First-principles data

DFT (PBEsol) predicts that the band of the symmetric Hf-N stretch of N bonded to two C and Hf (mixed with the rock of CH3 bonded to N; symmetric N-C stretch of CH3 bonded to N; one mode per cell) at the reacting site after the step O-H* + Hf(NMe2)4 → O-Hf(NMe2)3* + HNMe2 on AlN(10-10) fully covered with Al–OH and N–H groups (one adsorbate per top-layer Al or N) (cell covering 0.9 square nanometres) (remark: the product may have lower forms) has a mean internuclear distance r of the bonds taking part in the stretch of 2.055 angstrom. r2SCAN+rVV10 gives the band of the antisymmetric C-H stretch of CH3 bonded to Hf (2 modes per cell) at the reacting site after the step O-H* + HfCp2Me2 → O-Hf(C5H5)2Me* + CH4 on α-cristobalite SiO2(101) with a single-silanol density of 4.9 nm⁻² (cell covering 1.6 square nanometres) (remark: the product may have lower forms) a mean internuclear distance r of the bonds taking part in the stretch of 1.097 angstrom and a longitudinal Cartesian force constant between the bonded atoms of 29.5 eV/Å². DFT (PBEsol) predicts that the band of the O-C stretch of CH3 bonded to O (one mode per cell) at the reacting site before the step OMe* → O* + CH3* (earlier: OMe is adsorbed alone) on pristine Mo(110) (cell covering 1.1 square nanometres) has a mean internuclear distance r of the bonds taking part in the stretch of 1.436 angstrom. DFT (PBEsol) predicts that the band of the antisymmetric Ru-N stretch of N bonded to two C and two Ru (mixed with the skeletal bend at N bonded to two C and two Ru; one mode per cell) at the reacting site after the step NMe2* → MeN=CH2* + H* (earlier: NMe2 is adsorbed alone) on pristine Ru(0001) (cell covering 1.0 square nanometres) (remark: the product may have lower forms) has a mean internuclear distance r of the bonds taking part in the stretch of 2.087 angstrom.